{"compound": "Si: the Si(001) surface with 1 B, 1 Cl and 2 Si added, structure 846e45", "method": "r2SCAN", "energy relative to the initial configuration [eV]": -0.80}